DFT results

We ran revPBE+D3 on Mn5Si3-type Zr5Si3 (P63/mcm) and found that its lattice constant a is 7.879 Å and its c lattice constant is 5.462 Å. In the lab, it shows a = 7.87, c = 5.547 Å (Mn5Si3 type).